Calculated properties

molybdenum disulfide, isolated sheet, +3% uniaxial strain along the shortest lattice vector, other dimensions fixed
functional: GGA-PBEsol
E_strained − E_unstrained: 9.912 meV/atom
2D uniaxial stress σ (positive in tension): 3.756 N/m

BaSrTi2O6 (P4/mmm), -2.4% biaxial strain in the (100) plane
functional: CHGNet 0.3.0 (machine-learned potential)
E_strained − E_unstrained: 13.84 meV/atom
mean in-plane stress σ∥ (positive = tensile): -7.636 GPa